DFT (PBEsol) run on Mn2RuPtP2 in Pmn21, (100) surface, 5.4 Å film finished: surface energy = 1.91 J/m2
DFT (r2SCAN) run on 4H-ZnS in P63mc, (10-10) surface, 13.3 Å film (remark: doubtful: it includes the strain energy of another functional's geometry) finished: surface energy = 0.63 J/m2
PET-MAD-S 1.6 (machine-learned potential) run on PtPdGe2 in Pmn21, (100) surface, 3.7 Å thick film finished: surface energy = 0.85 J/m2
rigid-ion Morse (force field) run on Al2O3 in R3m, (11-20) surface, 7.6 Å thick film finished: surface energy = 2.50 J/m2 [measured: Al2O3 (phase not stated): mean surface energy = 0.905 J/m² (face)]
DFT (PBE) run on NbRu2Al in Fm-3m, (110) surface, 8.7 Å thick film finished: surface energy = 2.51 J/m2
DFT (PBE) run on HfTiGe2Si2 in C2, (100) surface, 6.6 Å thick film finished: surface energy = 1.56 J/m2
DFT (r2SCAN) run on rock-salt KCl in Fm-3m, (110) surface, 6.6 Å film finished: surface energy = 0.31 J/m2 [measured: KCl (Fm-3m): mean surface energy = 0.11 J/m² (298 K)]
SevenNet-0 (machine-learned potential) run on Ge5SSe2Te2 in R3m, (11-20) surface, 4.0 Å thick film finished: surface energy = 0.13 J/m2
MACE-MPA-0 (machine-learned potential) run on GaAl in Cm, (010) surface, 8.9 Å film finished: surface energy = 0.66 J/m2
rev-vdW-DF2 run on ScCd3 in P63/mmc, (0001) surface, 7.2 Å thick film (remark: doubtful: it includes the strain energy of another functional's geometry) finished: surface energy = 0.97 J/m2
DFT-LDA run on ordered GeS0.2Te0.8 in Cm, (010) surface, 8.3 Å thick film (remark: doubtful: it includes the strain energy of another functional's geometry) finished: surface energy = 0.43 J/m2
PW91 run on CuO in P42/mmc, (101) surface, 10.2 Å thick film (remark: doubtful: it includes the strain energy of another functional's geometry) finished: surface energy = 0.81 J/m2